{"formula": "ZrTiVN₃", "sg": "P3m1", "case": "uniaxial strain ∥ [1-100]: +1.6%, transverse dimensions constant", "xc": "PBEsol", "density of states within about 0.2 eV of the Fermi level [states/eV per atom]": 0.510, "energy relative to the unstrained cell [meV/atom]": 3.739, "uniaxial stress, positive in tension [GPa]": 7.539}
{"formula": "Ni₂CN", "sg": "P4/mmm", "xc": "vdW-DF-C09", "density of states within about 0.2 eV of the Fermi level [states/eV per atom]": 0.784, "mean Fermi velocity [10⁵ m/s]": 3.403, "shear modulus (Hill average) [GPa]": 76.86, "Young's modulus (Hill average) [GPa]": 212.0, "elastic constant C11 [GPa]": 402.9, "elastic constant C12 [GPa]": 277.6}